DFT results

crystal	symmetry	method	result
Nb2AsP	No. 44	DFT-PBEsol	lowest zone-center optical phonon frequency (negative if imaginary) 159.7 cm^-1
Cd2Zn2S3Te	P3m1	PET-OMAD-S+D3(BJ) (machine-learned potential)	lowest zone-center optical phonon frequency (negative if imaginary) 27.62 cm^-1
AuCuSn2	P-3m1	PET-OMAD-S (machine-learned potential)	lowest zone-center optical phonon frequency (negative if imaginary) 81.46 cm^-1
CuZnS2	P3m1	PET-MAD-S 1.6 (machine-learned potential)	lowest zone-center optical phonon frequency (negative if imaginary) 51.87 cm^-1
FePtNi2	Imma	MACE-MPA-0 (machine-learned potential)	lowest zone-center optical phonon frequency (negative if imaginary) 74.86 cm^-1
Co2PdNi2	I4mm	MACE-MPA-0 (machine-learned potential)	lowest zone-center optical phonon frequency (negative if imaginary) 104.7 cm^-1
Ta2Nb3N5	No. 38	PET-MAD-S 1.6 (machine-learned potential)	lowest zone-center optical phonon frequency (negative if imaginary) 149.3 cm^-1
SnGeS2Se2	C2/m	PET-MAD-S 1.6+D3(BJ) (machine-learned potential)	lowest zone-center optical phonon frequency (negative if imaginary) 81.09 cm^-1
WSi3C4	No. 156	PET-MAD-S 1.6 (machine-learned potential)	lowest zone-center optical phonon frequency (negative if imaginary) 112.0 cm^-1
NiCuAl	No. 107	MACE-MPA-0 (machine-learned potential)	lowest zone-center optical phonon frequency (negative if imaginary) 187.3 cm^-1
W2Mo2S7Se	No. 6	PBE+D3(BJ)	lowest zone-center optical phonon frequency (negative if imaginary) 81.14 cm^-1
MgCoF4	No. 65	DFT-PBEsol	lowest zone-center optical phonon frequency (negative if imaginary) 78.79 cm^-1
Fe2Co4Ni	C2/m	PET-OMat-S (machine-learned potential)	lowest zone-center optical phonon frequency (negative if imaginary) 115.8 cm^-1
PbHgTe2	No. 160	PET-OMat-S+D3(BJ) (machine-learned potential)	lowest zone-center optical phonon frequency (negative if imaginary) 20.82 cm^-1
MgCd2ZnS4	No. 156	DFT-PBEsol	lowest zone-center optical phonon frequency (negative if imaginary) 32.09 cm^-1; average ε∞ 5.615; long-wavelength refractive index n∞ averaged over polarisation directions 2.370
MgGeBr6	R3	SevenNet-0+D3(BJ) (machine-learned potential)	lowest zone-center optical phonon frequency (negative if imaginary) 51.43 cm^-1
TaNbC	No. 156	PET-OMAD-S (machine-learned potential)	lowest zone-center optical phonon frequency (negative if imaginary) 138.8 cm^-1
CoPdNi	No. 156	DFT-PBEsol	lowest zone-center optical phonon frequency (negative if imaginary) 95.41 cm^-1
Pt4Pd	No. 12	EAM (force field)	lowest zone-center optical phonon frequency (negative if imaginary) 78.81 cm^-1
CdZn2SSe2	No. 8	DFT-PBE	lowest zone-center optical phonon frequency (negative if imaginary) 52.32 cm^-1
PbCdSeTe	No. 160	PET-OMat-S (machine-learned potential)	lowest zone-center optical phonon frequency (negative if imaginary) 43.62 cm^-1
InAlO3	C2/m	MACE-MPA-0 (machine-learned potential)	lowest zone-center optical phonon frequency (negative if imaginary) 78.73 cm^-1
TaNbN2	No. 187	PET-OMat-S (machine-learned potential)	lowest zone-center optical phonon frequency (negative if imaginary) 169.0 cm^-1
In2GaAl2As5	No. 8	PET-MAD-S 1.6 (machine-learned potential)	lowest zone-center optical phonon frequency (negative if imaginary) 53.64 cm^-1
W2MoSi6	No. 139	DFT-PBEsol	lowest zone-center optical phonon frequency (negative if imaginary) 116.9 cm^-1
CdZnSb3I	No. 9	DFT (LDA)	lowest zone-center optical phonon frequency (negative if imaginary) 31.63 cm^-1
PtPdSi2	No. 31	SevenNet-0 (machine-learned potential)	lowest zone-center optical phonon frequency (negative if imaginary) 42.60 cm^-1
CoNiSe4	No. 10	DFT-PBEsol	lowest zone-center optical phonon frequency (negative if imaginary) 93.97 cm^-1
TaSnS2Se2	No. 6	rev-vdW-DF2	lowest zone-center optical phonon frequency (negative if imaginary) 47.70 cm^-1
InGaAlN3	No. 8	PET-MAD-S 1.6 (machine-learned potential)	lowest zone-center optical phonon frequency (negative if imaginary) 137.8 cm^-1
YSc4N5	No. 87	MACE-MPA-0 (machine-learned potential)	lowest zone-center optical phonon frequency (negative if imaginary) 195.0 cm^-1
FePtNi	No. 156	PET-OMat-S (machine-learned potential)	lowest zone-center optical phonon frequency (negative if imaginary) 85.11 cm^-1